Calculated properties

Q: What does RPBE give for the Σ11 (332)[1-10] symmetric tilt grain boundary in rock-salt TiC (remark: not checked against measurements)?
A: The work of separation is 4.62 J/m².

Q: What does r2SCAN-D4//ωB97X-D3(BJ) give for the gas-phase dissociative electron attachment e⁻ + Hf(MeCp)2Me → Hf(MeCp)Me⁻ + MeCp (remark: not checked against measurements)?
A: The thermochemical threshold energy at 0 K is 4.16 eV.

Task: estimate the transition-state theory on rev-vdW-DF2//r2SCAN+rVV10 result for the reaction [C2H5O]* + Hf(MeCp)2Me(OMe) → Me* + [C2H5O]Hf(MeCp)2(OMe) (Hf(MeCp)2Me(OMe) = methoxo(methyl)bis(methylcyclopentadienyl)hafnium) at a full inhibitor layer of ethanol (bound by EtOH → C2H5O* + ½ H2; 5.7 per nm²) on clean ruthenium (0001) surface (surface cell area 1.57 nm², p = 10 Pa) (remark: not checked against measurements; an unconfirmed saddle; the separated products may be too high; with estimated vibrations).
Answer: log10 of the net rate per site in s⁻¹, ignoring competing reactions (150 °C) -23.4, log10 of the net rate per site in s⁻¹, ignoring competing reactions (250 °C) -19.8 and log10 of the net rate per site in s⁻¹, ignoring competing reactions (350 °C) -17.3

Q: What does ωB97M-V//ωB97X-D3(BJ) give for the gas-phase reaction e + WH2F2 → WHF2 + H⁺ + 2e (remark: not checked against measurements; a ground state's spin is unsure)?
A: The thermochemical threshold energy at 0 K is 16.46 eV.